crystal & symmetry & theory & result \\
\hline
RaCdAs2O7 & P-1 & r2SCAN & mean Bader charge (Ra) 1.73 e; mean Bader charge (Cd) 1.41 e; mean Bader charge (As) 2.80 e; mean Bader charge (O) -1.25 e \\
Ru$_{2}$AlSn & P4/mmm & r2SCAN & mean Bader charge (Ru) -1.30 e; mean Bader charge (Al) 1.94 e; mean Bader charge (Sn) 0.66 e \\
ScHfNi$_{2}$Sn$_{2}$ & P3m1 & r2SCAN & mean Bader charge (Sc) 1.54 e; mean Bader charge (Hf) 1.54 e; mean Bader charge (Ni) -0.91 e; mean Bader charge (Sn) -0.63 e \\
Al$_{2}$O$_{3}$ & Pm & r2SCAN & mean Bader charge (Al) 2.58 e; mean Bader charge (O) -1.72 e \\
Cr$_{9}$(PO$_{4}$)$_{8}$ & P$\bar{1}$ & r2SCAN+U & mean Bader charge (Cr) 1.82 e; mean Bader charge (P) 3.87 e; mean Bader charge (O) -1.48 e \\
Cu$_{2}$NiSe$_{4}$ & P$\bar{1}$ & r2SCAN & mean Bader charge (Cu) 0.48 e; mean Bader charge (Ni) 0.55 e; mean Bader charge (Se) -0.38 e \\
Y6Rh2C & P21/c & r2SCAN & mean Bader charge (Y) 1.33 e; mean Bader charge (Rh) -2.83 e; mean Bader charge (C) -2.33 e \\
Ag2InSnSe4 & Pmn21 & r2SCAN+rVV10 & mean Bader charge (Ag) 0.33 e; mean Bader charge (In) 1.10 e; mean Bader charge (Sn) 1.08 e; mean Bader charge (Se) -0.71 e \\
Li$_{4}$Cr$_{3}$Sn$_{2}$V$_{3}$O$_{16}$ & P1 & r2SCAN+U & mean Bader charge (Li) 0.89 e; mean Bader charge (Cr) 1.86 e; mean Bader charge (Sn) 2.56 e; mean Bader charge (V) 2.12 e; mean Bader charge (O) -1.29 e \\
AgCuSn$_{2}$Se$_{4}$ & Fmm2 & r2SCAN+rVV10 & mean Bader charge (Ag) 0.34 e; mean Bader charge (Cu) 0.44 e; mean Bader charge (Sn) 1.03 e; mean Bader charge (Se) -0.71 e \\
CrMnIr4Ga2 & P4/mmm & r2SCAN & mean Bader charge (Cr) 1.11 e; mean Bader charge (Mn) 0.97 e; mean Bader charge (Ir) -0.92 e; mean Bader charge (Ga) 0.80 e \\
NaLa(CO$_{3}$)$_{2}$ & Pmc2$_{1}$ & r2SCAN & mean Bader charge (Na) 0.90 e; mean Bader charge (La) 2.29 e; mean Bader charge (C) 2.36 e; mean Bader charge (O) -1.32 e \\
Pd7AlP2Te2 & I4/mmm & r2SCAN & mean Bader charge (Pd) -0.29 e; mean Bader charge (Al) 1.66 e; mean Bader charge (P) 0.07 e; mean Bader charge (Te) 0.12 e \\
CaCuScTeSe$_{2}$ & Cmcm & r2SCAN & mean Bader charge (Ca) 1.51 e; mean Bader charge (Cu) 0.19 e; mean Bader charge (Sc) 1.77 e; mean Bader charge (Te) -1.04 e; mean Bader charge (Se) -1.21 e \\
La$_{3}$In$_{5}$O$_{12}$ & Ia$\bar{3}$d & r2SCAN & mean Bader charge (La) 2.20 e; mean Bader charge (In) 1.87 e; mean Bader charge (O) -1.33 e \\
Tl$_{2}$Cd$_{3}$Br$_{8}$ & C2/m & r2SCAN+rVV10 & mean Bader charge (Tl) 0.71 e; mean Bader charge (Cd) 1.09 e; mean Bader charge (Br) -0.59 e \\
CaYMgAl & P4mm & r2SCAN & mean Bader charge (Ca) 1.24 e; mean Bader charge (Y) 1.22 e; mean Bader charge (Mg) -0.71 e; mean Bader charge (Al) -1.74 e \\
MnZrSe$_{3}$ & C2/m & r2SCAN & mean Bader charge (Mn) 1.21 e; mean Bader charge (Zr) 2.05 e; mean Bader charge (Se) -1.09 e \\
NaAlTeS & Cc & r2SCAN+rVV10 & mean Bader charge (Na) 0.86 e; mean Bader charge (Al) 2.20 e; mean Bader charge (Te) -1.45 e; mean Bader charge (S) -1.61 e \\
SbXeF$_{7}$ & P2$_{1}$/c & r2SCAN+rVV10 & mean Bader charge (Sb) 3.39 e; mean Bader charge (Xe) 1.32 e; mean Bader charge (F) -0.67 e \\
Sc3MgO & Pmmm & r2SCAN & mean Bader charge (Sc) 0.80 e; mean Bader charge (O) -1.61 e \\
TiCo$_{6}$Ga$_{5}$ & Cmmm & r2SCAN & mean Bader charge (Ti) 1.38 e; mean Bader charge (Co) -0.43 e; mean Bader charge (Ga) 0.23 e \\
TlFe$_{2}$PdCl$_{8}$ & C2/m & r2SCAN+U+rVV10 & mean Bader charge (Tl) 0.82 e; mean Bader charge (Fe) 1.58 e; mean Bader charge (Pd) 0.61 e; mean Bader charge (Cl) -0.57 e \\
LaIrIn & P$\bar{6}$2m & r2SCAN & mean Bader charge (La) 1.46 e; mean Bader charge (Ir) -1.63 e; mean Bader charge (In) 0.18 e \\